Computed values

HfZr3NbN5 (R3m), neutral O interstitial, 30-atom cell by SG4 -> density of states within about 0.4 eV of the Fermi energy 0.306 states/eV per atom
A15 PdV₃, Zn_V, x_Zn = 8.33% by GGA-PBEsol -> density of states within about 0.4 eV of the Fermi energy 1.096 states/eV per atom
ordered ZrIrSi₀.₂₅Ge₀.₇₅ (Pm, No. 6) by r²SCAN -> average distance between Ge and its 9 nearest neighbours 2.698 Å, average distance between Si and its 9 nearest neighbours 2.660 Å
Cd₄S₃Te₃Zn₂ (P1, No. 1) by GGA-PBEsol -> lattice parameter along the a axis 4.241 Å, unit cell dimension b 7.429 Å, lattice parameter c 11.17 Å
copper indium disulfide (R3m, No. 160), P_S (next to 1 Cu and 3 In), 1/14 substitution by N12 -> substitutional energy 0.26 eV
(100) Co₄Zn surface (I4/m, No. 87), 8.3 Å thin film by HISS (remark: doubtful: the cells may be in different spin or electronic states, so their differences needn't come from the stated change) -> total magnetic moment per atom 1.45 Bohr magnetons per atom
Al₃CoIrNi (Amm2, No. 38) by BEEF-vdW -> density of states within about 0.4 eV of the Fermi energy 0.450 states/eV per atom, near-EF spin polarization 1.10 %, maximum spin magnetic moment on a single atom 0.546 Bohr magnetons
CaTl2O4 (Cmcm), Ge substituting for Tl, 1 in 12 by LDA (remark: doubtful: it includes the strain energy of another functional's geometry) -> substitutional energy -2.73 eV
(100) Ga₂IrPdSr surface (P4/nmm, No. 129), 8.7 Å thin film by TM (remark: doubtful: it includes the strain energy of another functional's geometry) -> γ_surf 1.25 J m-2
Lu2MoO6 (I-42m), (101) surface, 3.9 Å film by GGA-PBEsol -> γ_surf 0.59 J m-2
Au2SnS2Te (Cmc21) by PET-OMAD-S+D3(BJ) (machine-learned potential) (remark: doubtful: it relaxed to a cell whose proportions differ from the given one's by over 8%) -> shear modulus (VRH average) 9.56 GPa, isotropic Young's modulus in the Voigt–Reuss–Hill (VRH) scheme 26.22 GPa, highest phonon frequency at q = 0 for the cell used in the calculation 369.5 cm⁻¹, isotropic Poisson ratio (VRH) 0.371, aggregate compressional wave velocity VP 2.392 km s⁻¹, transverse acoustic velocity vT in polycrystalline form 1.083 km s⁻¹
(010) ClCsO₂Rb surface (Cm, No. 8), 4.9 Å thin film by r²SCAN -> density of states within about 0.2 eV of the Fermi energy 2.062 states/eV per atom